According to r2SCAN+rVV10, the etch step (*Si)SiHCl2 → *SiH + SiCl2(g) (SiCl2 leaving) on slab of Si(111) whose top-layer atoms are each capped with one H (1.15 nm² surface cell) (remark: this method missed its lab check on barriers) has an energy barrier of 1.97 eV, a reverse activation energy relative to the adsorbed products of 0.33 eV and an overall activation barrier including desorption (largest uphill energy difference from any state to a later one) of 1.99 eV. According to r2SCAN+rVV10, Mg- and Ta-codoped o-HfO2 (Pca2₁), Mg at 6.25% and Ta at 12.5% of the cation sublattice (relaxed lattice parameters and positions (zero stress), one Hf26Ta4Mg2O64 SQS, no configurational averaging) has an average Born effective charge of Ta of 6.13 e, an average Born effective charge of Hf of 5.22 e, an average Born effective charge of Mg of 2.38 e and an average Born effective charge of O of -2.58 e. According to r2SCAN, a Zn atom (bonded to 4 O at 1.96 to 2.06 Å) in low-density amorphous structure of InGaZnO4 at 5.53 grams per cubic centimetre (quenched sample no. 2, free of defects) (remark: such values missed their lab check; a learned potential made the glass; the sign means little, as η is near 1) has a ⁶⁷Zn quadrupole coupling constant (C_Q) of -10.7 MHz and a η_Q of 0.97. At the r2SCAN+rVV10//rev-vdW-DF2 level, the reaction Ti(N(CH3)2)Cl* → TiCl* + N(CH3)2* on Al-terminated γ-TiAl(110) (remark: this method puts whole depositions too far uphill; the energy of spin polarization is rev-vdW-DF2's; the slab's lower magnetic state isn't used) shows a ΔE_r (each adsorbed species calculated separately) of 0.78 eV. At the r2SCAN level, B-doped wurtzite AlN with B on 4.17% of cation sites ((0001) thin film under -1% biaxial strain, one quasirandom Al46B2N48 supercell) (remark: not checked against measurements) shows a κ_⊥ (static, perpendicular to c, fixed strain) of 7.82 and a static dielectric constant parallel to c at constant strain, ε_∥^S of 9.20. At the RPBE level, Mn substituting for Ni at the coincidence interface of NiAl(110) with O-terminated α-quartz SiO2(0001) (one solute atom per 1.74 nm², matched at 15:8 surface cells, rotated by 30°, SiO2 strained by 2.9% and 0.8%) (remark: not checked against measurements; an idealized interface, with no sites tried inside the SiO2; the partner has distorted) shows an impurity segregation energy at the most favourable site with respect to a substitutional lattice site in bulk NiAl (negative = exothermic) of -1.08 eV. At the r2SCAN level, a single layer of SnS-type GeSe (ε_xx = ε_yy = -4%, non-polar configuration with a and b of the polar phase) (remark: not checked against measurements; the gap closes away from the polar form, so it's sensitive to the k-mesh) shows a total-energy difference E − E(polar) of 510.74 meV per 4-atom cell. According to DD-r2SCAN, a N-on-O substitution (NO) in monoclinic ZrO2 (minimum-energy configuration at every charge state) (remark: not checked against measurements) has a relaxation volume for q = +4, E_F at the VBM of 8.5 Å3 and a relaxation volume ΔV_rel of the +4 charge state, Fermi energy at the conduction band edge of 9.7 Å3. At the B3LYP-D4/C-PCM with no outer waters level, [Bi(C4H4O6)(H2O)5]+ in water (distorted pentagonal bipyramidal, singlet, ligand bound by 1 alcohol O and 1 carboxyl O, protonated at alcohol O and carboxyl O; ligand, in any protonation state: L-tartrate) shows an internuclear distance between the most positively charged H and the O bonded to it of 0.977 Å, a zero-point energy (ZPE) of 557.1 kJ mol⁻¹ and a number of atoms coordinated to Bi of 7. According to LAK + Landauer transport, the asymmetric 40.5° grain boundary (5 -14 3)/(-5 -13 6) (Σ23) in CsCl-type RhAl (remark: the same calculation in r2SCAN missed its lab check on pure metals' clean boundaries; a form of nearly equal energy has another resistance) has a specific resistance (resistance × area) of 3.75 fΩ m², an average electron reflection coefficient, incident from the (5 -14 3) grain of 62.0 %, an average electron reflection coefficient, incident from the (-5 -13 6) grain of 60.7 % and a Landauer conductance per unit area of 0.1636 ×10¹⁵ S/m². According to rev-vdW-DF2, the reaction CH3C(O)CHC(CH2)O* → CH2C(O)CHC(CH2)O* + H* on Ni(111) (remark: this method missed its lab check) has a transition-state energy relative to the adsorbed reactant of 0.59 eV. At the HSE06 level, the N dopant at the O site of amorphous In-Zn-O with cation ratio In:Zn = 1:2 (O site, first shell in the undefected cell: 2 Zn at 1.96, 2.03 Å + 2 In at 2.06, 2.46 Å) (remark: a learned potential made the glass; not checked against measurements, and a related check on crystals missed; one site in one model) shows a (+/-) CTL above the VBM of 1.38 eV.